We ran r2SCAN+rVV10 on Tl₂SeBr₆ (I4/m) and found that its volume is 30 Å³ per atom. When AlCrO₂(OH)₂ (Pm) is calculated with r2SCAN+U, the density is 4.05 g/cm³ and the energy above competing phases is 19 meV/atom.